Computed values

(10-10) cleavage through a layer of interstitial H in hexagonal trisilicon tetranitride [P6_3/m, No. 176] (β-Si3N4 type, 2 H per 1×1 surface cell (9.06 per nm²), no net charge, cut where adjacent planes are 1.24 Å apart, Si-terminated on both sides, relaxed post-cleavage surfaces with H) was studied in r2SCAN (remark: may depend on the slab's thickness; may be a surface state), where its vacuum-referenced binding energy of the highest occupied state of the H-bearing face equals 3.84 eV.